Calculated properties

We ran HISS on a (110) slab of gold gallium antimonide (Au2GaSb) (I-42d) (11.2 Å thick film) and found that its N(E) within ~0.2 eV of EF is 0.319 states/eV per atom. We ran r²SCAN on RuCo2GeSi2 (P4mm) and found that its N(E) within ~0.2 eV of EF is 0.223 states/eV per atom, its DOS spin polarization near EF is 10.40 % and its largest single-site spin moment (m_max) is 0.976 Bohr magnetons. We ran r²SCAN on the Ti-V compound TiV5 (C2/m) and found that its N(E) within ~0.2 eV of EF is 1.651 states/eV per atom. When tantalum tungsten molybdenum phosphide (TaW2MoP4) (P-6m2) is calculated with SOGGA, the N(E) within ~0.2 eV of EF is 0.414 states/eV per atom. When a (100) slab of Fe-Ni compound Fe5Ni7 (C2/m) (5.3 Å thick film) is calculated with PBEsol, the N(E) within ~0.2 eV of EF is 1.149 states/eV per atom, the DOS spin polarization near EF is -67.51 % and the largest single-site spin moment (m_max) is 2.972 Bohr magnetons. We ran r²SCAN on a free-standing 2D crystal of iron gallium sulfide (Fe2Ga2S5) (P63/mmc) (layer count 2) (remark: not the ground state; doubtful: the cells may differ in a second way, such as a distortion that only some of them made, so their differences needn't come from the stated change) and found that its N(E) within ~0.2 eV of EF is 0.353 states/eV per atom. When a (110) slab of Mn-Au-Ga compound MnAu2Ga (Fm-3m) (6.7 Å thick film) is calculated with r²SCAN, the N(E) within ~0.2 eV of EF is 0.385 states/eV per atom, the DOS spin polarization near EF is -1.69 % and the largest single-site spin moment (m_max) is 4.457 Bohr magnetons. We ran LDA (VWN) on a (110) slab of Zr-Ag-Zn compound ZrAgZn2 (Fm-3m) (11.3 Å thick film) and found that its N(E) within ~0.2 eV of EF is 0.579 states/eV per atom. When a (10-10) slab of Sc-Pd-Ag-Ga compound ScPd2AgGa2 (P-3m1) (7.6 Å thick film) is calculated with r2SCAN+D3(BJ), the N(E) within ~0.2 eV of EF is 0.565 states/eV per atom. When a film, in (101) orientation, of Sr-Ru-Ga compound SrRuGa (ca. 8 Å thick, in the ordered crystal's own setting) is calculated with r²SCAN (remark: doubtful), the N(E) within ~0.2 eV of EF is 0.436 states/eV per atom. We ran r²SCAN on a (001) slab of Y-Co-Cu compound Y6CoCu5 (Immm) (21.6 Å thick film) and found that its N(E) within ~0.2 eV of EF is 0.737 states/eV per atom. When a free-standing 2D crystal of Ge2SbSe3 (P21/m) (layer count 2) is calculated with r2SCAN+rVV10, the N(E) within ~0.2 eV of EF is 0.194 states/eV per atom.